Calculated properties

[GGA-PBEsol] HfAu2Zn (space group P4/mmm): crystal density = 15.59 g cm⁻³, mean nearest-neighbour distance = 2.768 Å, unit cell dimension a = 3.116 Å, unit-cell edge length c = 6.994 Å, average distance from the Hf site to its 14 nearest neighbors = 3.053 Å
[r²SCAN] TiSnO4 (space group Pmma), 2 + 2 superlattice: volume = 12.6 Å³ per atom
[GGA-PBEsol] SbSAt (space group P21/m, monoclinic) (remark: doubtful): reciprocal of the direction-averaged inverse hole effective mass = 0.664 m0
[revTPSS] SrAgP (space group P63/mmc): calculated electronic band gap = 0.22 eV
[OFR2] YTiB4 (space group P6/mmm, hexagonal): formation enthalpy = -0.84 eV atom⁻¹
[GGA-PBEsol] ordered In0.5Ga0.25Al0.25As (space group Cm, monoclinic): formation enthalpy = -0.26 eV atom⁻¹
[GGA-PBEsol] enargite-type Cu3PS4, -0.5% equibiaxial strain in (010) (remark: doubtful): direction-averaged optical dielectric constant = 10.23, direction-averaged n(0) = 3.198
[PET-OMAD-S (machine-learned potential)] CuGePTe (space group R3m, rhombohedral): volume = 22.8 Å³ per atom
[PET-OMat-S (machine-learned potential)] GeSi6C (space group R3m, rhombohedral), +0.8% [1-100] uniaxial strain (remark: without LO-TO splitting): ω_max(Γ) = 730 cm-1
[r²SCAN] Au2Ag3 (space group I4/mmm, tetragonal), under 3 GPa pressure: near-Fermi-level density of states (DOS, window half-width ≈ 0.2 eV) = 0.250 states/eV per atom
[LDA] ScAlN2 (space group R3m) (remark: doubtful: it includes the strain energy of another functional's geometry): formation enthalpy = -1.79 eV atom⁻¹
[DD-r2SCANH] Sr3MgO4 (space group Cmmm): calculated electronic band gap = 6.13 eV
[LDA] CsFeF6 (space group R-3m): maximum spin magnetic moment on a single atom = 2.235 Bohr magnetons
[LDA] ordered Sn0.5Ge0.5O (space group P4/nmm, tetragonal), +2% [100] uniaxial strain: volume = 14.8 Å³ per atom
[r²SCAN] Na2LaBiTeS3 (space group Pm, monoclinic), -0.5% [001] uniaxial strain: static relative permittivity = 26.9
[r²SCAN] chalcostibite CuSbS2, -1.5% [100] uniaxial strain: strain-induced change in total energy = 1.523 meV atom⁻¹, σ (uniaxial, tension positive) = -1.563 GPa